Computed values

* HfSiO4 (#65), at 6 GPa: PBE0@PBE calculated smallest valence-to-conduction band gap at the same k-point 4.477 eV
* Cu2InAlS4 (#164): revPBE+D3(BJ) calculated smallest valence-to-conduction band gap at the same k-point 1.347 eV
* ZrCl4 (#13): HSE06@PBE calculated smallest valence-to-conduction band gap at the same k-point 5.197 eV
* HfGeO4 (#65): PBE0@PBE calculated smallest valence-to-conduction band gap at the same k-point 4.304 eV
* ScPb2TaO6 (#25), -1% biaxial strain in the (001) plane: DFT (PBEsol) calculated smallest valence-to-conduction band gap at the same k-point 2.639 eV
* TiPtSi (#216), +0.5% uniaxial strain along [001]: GW (G₀W₀@PBEsol) calculated smallest valence-to-conduction band gap at the same k-point 2.276 eV
* InAl3P4 (#6), at 0.5 GPa: DFT (LDA) calculated smallest valence-to-conduction band gap at the same k-point 1.671 eV
* SnGe2O6 (C2), -2.4% biaxial strain in the (001) plane: PW91 calculated smallest valence-to-conduction band gap at the same k-point 2.807 eV